Calculations on ordered Ga0.5Al0.5Te (P-6m2, no. 187) with PET-OMAD-S+D3(BJ) (machine-learned potential) (remark: without LO-TO splitting) yield a highest Γ-point phonon frequency of 438 cm-1.
With evGW0+BSE, we obtain for BC4CuN4 (P-43m, no. 215) (under uniaxial strain of -1.5% in the [001] direction) an exciton binding energy (lowest direct state) of 1.570 eV, a lowest dipole-allowed exciton energy of 4.386 eV and a refractive index at λ = 589 nm from the Bethe–Salpeter equation of 1.812.